Within PBEsol, Ga<sub>2</sub>Cs<sub>4</sub>H<sub>8</sub>ClF (I4/mmm, no. 139) is found to have an energy of mixing from Cs2GaH4F and Cs2GaH4Cl in the P4/mmm structure of -6.519 meV/atom.